DFT results

Task: estimate the DFT-r2SCAN result for SrPd4Ag8 (No. 139).
Answer: formation energy per atom -0.2 eV atom⁻¹

Task: estimate the r2SCAN+rVV10 result for a Ta2Sn(103) slab (No. 139).
Answer: surface energy per unit area 2.1 J m⁻²

Task: estimate the derived from AMSET without the carriers' screening of phonons (r2SCAN's bands fitted to HSE06's, with spin-orbit coupling), and from the phonons' Boltzmann equation (r2SCAN+rVV10) result for Cd2ZnSe2S (No. 36).
Answer: figure of merit zT at 600 K and optimal electron doping, with κl scaled from its 300 K value 0.099

Task: estimate the DFT-r2SCAN result for Al2SnTe (No. 122).
Answer: LTC in the direction of easiest heat flow at 300 K from the phonon Boltzmann equation at the r2SCAN level 19.31 W/(m·K)

Task: estimate the DFT-HSE06 result for CdBr (No. 12).
Answer: net magnetization 0.0 μB per atom

Task: estimate the r2SCAN+U+rVV10 result for MoO(PO4) (No. 85) (remark: without scattering by spins).
Answer: lattice thermal conductivity along the a axis at 300 K from the Boltzmann transport equation with r2SCAN+U 13.10 W/(m·K), lattice thermal conductivity along the b axis at 300 K (BTE, r2SCAN+U) 13.10 W/(m·K), κL along c at 300 K (r2SCAN+U, phonon BTE) 5.72 W/(m·K), average κL at 300 K without isotope scattering (r2SCAN+U, phonon BTE) 10.81 W/(m·K) and maximum directional κL at 300 K from the r2SCAN+U phonon Boltzmann transport equation 13.10 W/(m·K)

Task: estimate the DFT-r2SCAN result for Ti6CrRh5 (No. 65).
Answer: net magnetization 0.0 μB per atom

Q: What does anisotropic Eliashberg theory in PBEsol give for Sc3GaN2 (P63/mmc)?
A: The critical temperature within the anisotropic Migdal–Eliashberg formalism is 6.7 K.

Task: estimate the r2SCAN+rVV10 result for In3AlP4 (I-42m) (temperature: 300).
Answer: LTC in the direction of easiest heat flow at 300 K from the phonon Boltzmann equation at the r2SCAN level 36.12 W/(m·K), average lattice thermal conductivity κL at 300 K without isotope scattering (Boltzmann transport equation, r2SCAN) 35.47 W/(m·K), Γ_4ph/Γ_total of heat-carrying phonons at 300 K (r2SCAN, BTE) 17.5 %, Λ at κ_cum/κL = 0.5 (r2SCAN phonon BTE, 300 K) 558.4 nm, a-axis lattice thermal conductivity at 300 K (r2SCAN, phonon BTE) 36.12 W/(m·K) and b-axis κl at T = 300 K obtained by solving the BTE with the r²SCAN functional 36.12 W/(m·K)

Q: What does r2SCAN+U give for LiTiF5 (No. 15)?
A: The net magnetization is 0.0 μB per atom.

Task: estimate the r2SCAN, from the Fermi surface result for beta-V3S.
Answer: mean plasma energy ħω_p 1.87 eV

Q: What does optB86b-vdW give for Cs2Se3 (Cmc21)?
A: The net magnetization is 0.0 μB per atom.

Task: estimate the r2SCAN+U result for Mg2MnF6 (No. 136) (temperature: 300).
Answer: relative weight of four-phonon processes in the scattering of heat-conducting phonons at 300 K (r2SCAN+U Boltzmann transport) 8.9 % and r2SCAN+U BTE phonon MFP at 50% thermal conductivity accumulation at 300 K 16.9 nm

Task: estimate the r2SCAN+U, with HSE06's ε∞ result for BiMnVO5 (P-1).
Answer: frequency of the highest optical mode at the Γ point (LO–TO splitting included) 913 1/cm and Δn(0) 1.75

Task: estimate the an optimally tuned hybrid (PBE-based) result for CuZn2GaTe4 (No. 121).
Answer: short-range HFX fraction αSR (tuned) 29.9 % and quadratic spread of the Wannier function used to tune the functional 7.00 Å²

Task: estimate the Meep, on r2SCAN+U with the gap of HSE06 result for beta-K2SO4-type dirubidium molybdate.
Answer: ER of the wire-grid polarizer (WGP) at 193 nm 32.6 dB and wire-grid polarizer transmittance at 193 nm 23 %